Simulation summary

* CoCuNdP2 [I-4m2, no. 119]: PBEsol+SOC net moment 0.6 μB/atom
* Cu3Au-type InNi3, FM: GGA-PBEsol net moment 0.2 μB/atom
* Mn3N2 [I4/mmm]: r²SCAN+SOC (remark: not the ground state) net moment 1.8 μB/atom
* NbTi2Te4 [C2/m, no. 12]: GGA-PBEsol net moment 0.1 μB/atom
* Mn2NpSi2 [P4/mmm, no. 123]: LDA net moment 0.6 μB/atom
* VTiO4 [Pmc21, no. 26], (001) biaxial strain, ε = -0.75%: GGA-PBEsol net moment 0.2 μB/atom
* Ti2Cu3Ga [Cmmm]: GGA-PBEsol net moment 0.3 μB/atom
* FeCu7 [I4/mmm, no. 139]: r²SCAN net moment 0.0 μB/atom
* K2H4CoS2O10 [P-1]: GGA-PBEsol net moment 0.2 μB/atom
* SnAgRhMn [F-43m, no. 216]: MS1 net moment 1.1 μB/atom
* AlIr2Mn [P4/mmm, no. 123]: r²SCAN net moment 1.0 μB/atom
* MnCu5Sb [P4/mmm]: GGA-PBEsol net moment 0.6 μB/atom
* OsSrF6 [R-3m, no. 166]: GGA-PBEsol net moment 0.2 μB/atom
* Cu2AgFe [I-4m2, no. 119]: GGA-PBEsol net moment 0.7 μB/atom
* Ir3Co3Sc2B4 [P6/mmm, no. 191], shear strain of +3.38% between the [1-100] and [0001] directions: mBEEF net moment 0.1 μB/atom
* ZnPtCoO4 [Imma, no. 74]: GGA-PBEsol net moment 0.4 μB/atom